Calculated properties

C10H8BrN3O2 in P21/m, monoclinic, biaxial ε∥ = -2%, (001) plane by rVV10 -> harmonic mean of the directional hole effective masses 3.606 m_e, energy relative to the unstrained structure 1.052 meV/atom, average in-plane stress (σxx + σyy)/2 (tensile > 0) -0.859 GPa